Computed values

According to r2SCAN+rVV10, tin dissolved at low concentration in CaMnBi2 (space group P4/nmm, tetragonal) (remark: it replaces Bi; with a chemical potential of -0.12 eV for the replaced atom) has a heat of solution from its element of 0.19 eV.
According to r2SCAN+U, a (0 0 1)-oriented surface of clinopyroxene CoGeO3 (outermost layer O, subsurface O, O and Ge) has a moment within spheres of topmost atoms (Co) of 2.51 μB.
According to r2SCAN with HSE06 band edges, a Sn-on-Ge antisite in ordered Sn0.75Ge0.25O2 (space group Immm, orthorhombic) (defect formation energy minimized over growth conditions) (remark: Its formation energy is below zero at every Fermi level, so either the crystal takes up this defect in bulk, or a competing phase that would limit it isn't listed) has a formation energy with Fermi level in mid gap of -0.24 eV.
According to r2SCAN with HSE06 band edges, an interstitial H atom in LiNbO3-type ZnTiO3 has an emission width at 300 K (hole capture at charge 0) of 0.60 eV.
At the DD-RSH-CAM level, an Al-for-Si substitution in beta-Si3N4 (remark: further charges may be stable) shows an emission width at 300 K (electron capture at charge 0) of 0.73 eV.
At the r²SCAN level, tungsten dissolved at low concentration in D03-ordered Fe3Co (remark: it replaces Co; with a chemical potential of -0.46 eV for the replaced atom) shows a heat of solution from its element of 0.79 eV.
At the HSE level, an interstitial H atom in CaSn2F6 (space group P-1, triclinic) shows a transition level above valence band (+1/-1) of 2.66 eV and a transition level below conduction band (+1/-1) of 1.64 eV.
At the r²SCAN level, a (0 0 1)-oriented surface of orthorhombic LiTiO(PO4) (outermost layer a half layer of O, subsurface Ti, O, P, O, Li2O2, O, P, O, Ti and 4 O) shows a surface energy of 0.68 J/m².
According to r2SCAN+rVV10, a (0 1 0)-oriented surface of C10H13O11Pr (space group P-1, triclinic) (outermost layer 2 H (out of H3O), subsurface HO (out of H3O) and CH3, from the bulk band edges) (remark: 4f levels left out) has an ionization potential of 6.11 eV.
At the HSE level, a Zr-for-La substitution in SrLaSbTe (space group R3m, rhombohedral) shows a transition level above valence band (+1/0) of 0.90 eV and a transition level below conduction band (+1/0) of 0.01 eV.
According to RPA+ on r2SCAN's orbitals, Co_{i} diffusion in Ge (+1 charge state, unpaired electrons: 2) (remark: The search reached its limit of time before it had tried every likely hop, so a lower path is likelier than usual) has a migration barrier (in all three dimensions) of 0.35 eV.
According to r²SCAN, a (11-20)-oriented surface of 2H-SiC (space group P6_3mc, hexagonal) (outermost layer SiC, subsurface SiC) has an empty surface states below conduction bottom of 0.67 eV and a tensile surface stress averaged over directions of -1.6 N/m.